First-principles data

## I atom adsorbed on the Ni(111) surface
detailed balance with unit sticking on r²SCAN+rVV10//rev-vdW-DF2 results
remark: the same calculation in rev-vdW-DF2 missed its lab check on binding energies
log10(k_d/s⁻¹) for desorption at 200 °C: -21.8
log10(k_d/s⁻¹) for desorption at 300 °C: -15.6
log10(k_d/s⁻¹) for desorption at 400 °C: -11.2

## zinc-blende GaAs (F-43m), Na on Ga's site, with the pure elements as reservoirs
r²SCAN with HSE06 band edges results
remark: not checked against measurements
formation energy with the Fermi level at midgap: 2.03 eV
equilibrium charge state for a mid-gap Fermi level: -1 e

## clean Cu(111), C atom (bonded to 3 H and C) of intact adsorbed BuSH, coverage 1.14 per nm²
r²SCAN ΔSCF on r²SCAN+rVV10 geometries results
remark: not checked against measurements; the hole is probably overscreened in this small cell
core-level C 1s binding-energy shift (relative to C bonded to 3 H and C in gaseous BuSH, after adding the adsorbate-free surface's work function): -0.96 eV
final-state (screening) part of the C 1s shift (relative to C bonded to 3 H and C in gaseous BuSH, after adding the adsorbate-free surface's work function): -1.81 eV

## non-crystalline InGaZnO4 formed by cooling at 270 kelvin per picosecond, O atom (bonded to 1 In, 1 Ga and 2 Zn; to 1 In, 1 Ga and 1 Zn without the defect; 3.51 Å from the defect) at an O vacancy (charge +2; the missing O was bonded to 1 In, 1 Ga and 1 Zn; nearest metals In at 1.9 Å, Zn at 2.0 Å, Ga at 2.5 Å, Ga at 3.1 Å and Ga at 3.3 Å)
r2SCAN results
remark: not checked against measurements; a learned potential made the glass; without the cell's charged background, about 0.2 eV higher per unit of positive charge; with the core hole its sign may differ
initial-state O 1s core-level binding energy shift relative to the O average in the defect-free film: -0.22 eV
ΔE_B(O 1s, initial state) with respect to the same site in the defect-free cell: 0.05 eV

## the reaction CH2C* + O* → CHC* + OH* on Mo(111)
r²SCAN+rVV10//rev-vdW-DF2 results
remark: the same calculation in rev-vdW-DF2 missed its lab check
ΔE‡ from the separately adsorbed reactants: 0.89 eV

## substrate-free HfO2 film with a thickness of 8 cation layers, cut parallel to the (101) plane of the polar Pca21 crystal, polar axis c, at +3% biaxial strain, bare
one-shot HSE06 on r²SCAN+rVV10 orbitals and geometries results
remark: not checked against measurements; includes the effect of the field from its faces' net charge; it may have no barrier to the lower form; only metastable
slab excess energy over the equally strained bulk, divided by the combined area of both faces: 1.712 J/m^2
energy relative to the unstrained bulk monoclinic (P21/c) phase: 649.4 meV per cation

## decomposition of surface-bound SiHI2 to SiHI* and I* on Ru/Si-terminated CsCl-type RuSi (110)
harmonic transition-state theory on RPBE//rev-vdW-DF2 results
log10(k_f/s⁻¹) at 200 °C: 8.6
log10(k_f/s⁻¹) at 300 °C: 9.3
log10(k_f/s⁻¹) at 400 °C: 9.9
log10(k_rev/s⁻¹) at 300 °C, per site at unit coverages: 8.3

## low-cristobalite SiO2(101) (single-silanol coverage: 4.9 nm⁻²), band of the antisymmetric deformation of CH3 bonded to N (the lower in wavenumber of 2 such; one mode per cell) at the reacting site after the step O-Hf(C5H5)(NMe2)2* → O-HfH(C5H5)(NMe2)* + MeN=CH2 (earlier: HfCp(NMe2)3 binds at O-H and loses NMe2 as HNMe2), 1.6 nm² cell
PBEsol results
remark: not checked against measurements; the product may have lower forms; rough, from few k-points
IR intensity per cell summed over both in-plane directions: 7.0 km/mol

## the reaction MoI4(g) + 3/2 Si2H6(g) → MoSi2(s) + SiI4(g) + 9/2 H2(g)
r²SCAN+rVV10//rev-vdW-DF2 results
remark: this method missed its lab check, putting depositions too far uphill
reaction energy without zero-point or thermal corrections: -3.43 eV
Gibbs free energy of reaction at 200 °C and 1 bar partial pressure of each gas: -4.73 eV
Gibbs free energy of reaction at 300 °C and 1 bar partial pressure of each gas: -4.97 eV
Gibbs free energy of reaction at 400 °C and 1 bar partial pressure of each gas: -5.21 eV

## bare RuAl(110) surface, surface Ru atom (bonded to 6 Al and 4 Ru, and to O of the adsorbate; level with the adsorbate-free surface's top heavy atom; one of 2 alike) beside intact adsorbed OH, coverage 1.00 per nm²
r²SCAN on r²SCAN+rVV10 geometries results
ground-state Bader charge of Ru: -1.42 e
Bader charge on core-ionised Ru, counting the hole's positive charge: -1.30 e

## O vacancy near the amorphous SiO2/amorphous InGaZnO4 interface, 3.1 Å into the amorphous InGaZnO4 from interface 2, total charge 0, reaction: the O vacancy + H2 → 2 H on its cations
HSE06 results
remark: one path at one site in one model; an end point may not be fully relaxed; the path dips below its start; the path dips below its end; the reactants have a lower arrangement; not checked against measurements
ΔE_rxn: -0.96 eV

## H-substituted ZnO (P63mc, O-site dopant fraction 2.78%, dopant concentration 1.2×10²¹ cm⁻³), periodic array of neutral dopants, at the undoped r2SCAN lattice, site symmetry 3m, no spin-orbit coupling
HSE06 on r²SCAN geometries results
remark: not checked against measurements; another form is close in energy, and other methods may prefer it
cell volume times rms matrix element of the dopant potential between conduction states separated by 0.60 Å⁻¹ and lying 1.05 eV from the band edge: 170 eV Å³

## reaction Ru(PhEt)(chd)* → Ru(chd)* + PhEt* on Ru(0001) precovered with 0.6 PhEt per nm², 1.59 nm² cell, PhEt: ethylbenzene, chd: 1,3-cyclohexadiene
rev-vdW-DF2 results
remark: DFT didn't follow the whole path
TS Ru···C distance (bond cleavage): 2.15 Å
magnitude of the TS imaginary frequency with the slab atoms held fixed: 38 cm^-1
net QTAIM charge on the adsorbate in the transition state: -0.45 e
ZPVE correction to the forward barrier height: -0.12 eV

## S adatom on H-terminated Si(111) (one H per top-layer Si atom), coverage 0.87 per nm²
RPBE-D3//r²SCAN+rVV10 results
remark: not checked against measurements; at best metastable, as a reacted form is lower in r2SCAN+rVV10; a bond of the surface opens
ΔE_ads (negative means binding): -2.80 eV

## Ge(110), with one H on each top Ge atom, etch step (*Ge)(*GeH)2GeF + HF(g) + NH3(g) → (*Ge)(*GeH)GeF2 + *GeH2 + NH3(g) (HF breaking the Ge-Ge chain bond, with NH3 as the proton's relay), 1.36 nm² cell
HSE06-D3(BJ)//r²SCAN+rVV10 results
remark: its k-points omit Γ, so the gap may be too wide
lowest unoccupied energy level of the slab relative to vacuum after the reaction step and removal of any gaseous product: -3.04 eV

## SiHMe3 adsorbed on bare TiN(111), ending in Ti, coverage 1.08 per nm², intact
vdW-DF2 results
remark: the same calculation in r2SCAN+rVV10 missed its lab check; at best metastable, as a reacted form is lower in r2SCAN+rVV10
ΔE_ads (negative means binding): -0.54 eV

## interstitial potassium impurity in amorphous hydrogenated carbon (a-C:H, 36% H), mean over cells' lowest sites
PBEsol on r²SCAN geometries results
remark: not checked against measurements; the glass is a bond-switching model; charge or spin leaves the guest in some cells; an electronic state is unsure
(+/0) donor level above the valence band: 1.58 eV

## clean W(110), C atom (in C3H7Si; bonded to 2 H and 2 C) of reacted Si(nPr)Cl3 (split into C3H7Si (on W) and 3 × Cl (on W)), coverage 0.88 per nm²
PBEsol ΔSCF on r²SCAN+rVV10 geometries results
remark: its lab check passed, but had no case like this; other products may be lower; a charge-transfer final state, so the main line may lie higher
C 1s core-electron binding energy (CEBE) from E_F on a scale anchored to one measured line: 284.86 eV

## wurtzite AlN:Mg,Hf (12.5 cation% Mg, 12.5 cation% Hf, dopants filling adjacent basal cation planes sequentially), stress-free, Al36Mg6Hf6N48 cell
LDA results
open-circuit LA velocity along c, v_L^D: 8.59 km s⁻¹

## cuprite (copper(I) oxide), Si_O defect
DD-RSH-CAM results
remark: this charge state isn't settled
shortest Si–Cu separation, defect charge +1: 2.22 Å
Si off-site displacement, q = +1: 1.13 Å
shortest Si–Cu separation, defect charge -1: 2.19 Å
Si off-site displacement, q = -1: 0.55 Å
shortest Si–Cu separation, defect charge -2: 2.21 Å
Si off-site displacement, q = -2: 0.34 Å

## substitutional Ni (Si site) at the (110) twin boundary of NiSi in the MnP structure, 1.47 solute atoms per nm²
r²SCAN + Landauer transport results
remark: this method missed its lab check on pure metals' clean boundaries; may not be converged
added area-specific resistance vs. the undoped boundary: 0.14 fΩ m²
resistance-area product: 1.31 fΩ m²
mean probability of electron backscattering at the interface: 44.2 %
Landauer conductance per unit cross-sectional area: 0.3377 ×10¹⁵ S/m²

## β-silicon nitride, Rh_Si defect, net spin 0 μB at charge -3 and 1 μB at charge -4
HSE06 + one-dimensional multiphonon theory results
remark: one charge is never the lowest (negative U); the spin is unsure; an unsure charge correction; the repulsion is overstated; such values missed their lab check badly, and real capture can be far faster
direct non-radiative multiphonon capture cross-section for electrons at room temperature, defect initially in charge state -3: 5.1e-23 cm²
direct non-radiative multiphonon capture cross-section for electrons at 450 K, defect initially in charge state -3: 4.7e-22 cm²
electron trapping coefficient at room temperature via direct multiphonon emission, trap charge state -3 prior to capture: 7.1e-16 cm³/s
thermal activation energy of σ_n near 300 K, electron capture at q = -3: 0.15 eV

## gas-phase NH3 activation by Ru(C6H6) through oxidative addition to yield RuH(C6H6)(NH2)
ωB97X-D3(BJ) (ωB97X-V for some structures) results
S(products) − S(reactants) at 298 K and 1 bar: -153.1 J/(mol K)
zero-point energy correction to the reaction enthalpy: 5.9 kJ mol⁻¹

## electron-induced loss of a singly charged fluorine cation from gas-phase C2F5Cl leaving neutral CF3CFCl and 2 free electrons, parent molecule: chloropentafluoroethane
CCSD(T)//ωB97X-D3(BJ) results
thermochemical threshold at 0 K: 22.30 eV

## orthorhombic La2Ni2Zn (Immm), r2SCAN structure, axes a < b < c
LAK results
ρ₀λ product along a (constant mean free path approximation): 12.3 ×10⁻¹⁶ Ω m²
ρ₀λ product along b (constant mean free path approximation): 16.7 ×10⁻¹⁶ Ω m²
c-axis ρ₀λ figure of merit in the constant-mean-free-path approximation: 27.5 ×10⁻¹⁶ Ω m²
resistivity × mean free path (constant MFP, based on direction-averaged conductivity): 16.9 ×10⁻¹⁶ Ω m²

## single gas-phase pair of neutral B and Hf atoms, lowest electronic state found, positive if the Hf end is positive
scalar-relativistic r²SCAN results
electric dipole moment at an internuclear distance of 1.6 Å: 2.53 D
electric dipole moment at an internuclear distance of 1.8 Å: 3.97 D

## α-Al2O3 (R-3c), Cr on Al's site
DD-RSH-CAM results
remark: the carriers may be the host's own; a charge may not be stable; this method missed its lab check
maximum stable charge state: 2 e

## amorphous phosphosilicate with a 1:8 phosphorus-to-silicon atom ratio (represented by Si32P4O74), one CO2 molecule, at one cell's bottleneck, in a ring of 7 Si, 1 P and 8 O atoms, centred 2.04 Å from the nearest atom of the undisturbed glass, closest contact C to O 2.48 Å, at the transition state
r²SCAN+rVV10 results
remark: the glass is a bond-switching model
net Bader charge on the molecule: -0.04 e
maximum intramolecular bond distance: 1.169 Å
largest atomic displacement u_max (glass atoms only): 0.65 Å
strain energy stored in the glass: 0.63 eV

## PtPb (P63/mmc), r2SCAN structure
PBEsol + Boltzmann transport with a constant mean free path results
remark: the same calculation in r2SCAN missed its lab check; the mean Hall coefficient's sign depends on the scattering that is assumed
ordinary R_H (B ∥ a, B → 0, 295 K): -0.069 ×10⁻¹⁰ m³/C
low-field ordinary R_H (295 K, H ∥ c): -0.633 ×10⁻¹⁰ m³/C
low-field ordinary Hall constant at 295 K, averaged over field directions (positive if hole-like): -0.257 ×10⁻¹⁰ m³/C

## Ga2O3 in the amorphous state, Ga atom (bonded to 5 O at 1.88 to 2.04 Å), defect-free, quenched sample 1
r2SCAN results
remark: such values missed their lab check; a learned potential made the glass; the sign means little, as η is near 1
⁷¹Ga quadrupolar coupling constant C_Q: -4.8 MHz
EFG tensor asymmetry: 0.98

## HN(CH3)2* dissociation to N(CH3)2* + H* over Si-terminated TiSi(210) (lattice constants b < c < a)
r²SCAN+rVV10//rev-vdW-DF2 results
remark: the same calculation in rev-vdW-DF2 missed its lab check
forward activation barrier from the adsorbed reactant: 1.22 eV
E_TS relative to the gas-phase reactant: -0.28 eV

## LaAlO3 with the perovskite structure, (001) film at +1% biaxial strain, space group Imma, pseudocubic axes a ≤ b
r²SCAN+rVV10 results
remark: not checked against measurements
unit-cell edge length a: 3.819 Å
lattice constant b: 3.819 Å
c-axis lattice constant: 3.749 Å
formula unit volume V_fu: 54.67 Å3
average cation–anion–cation bond angle between linked octahedra: 170.1 °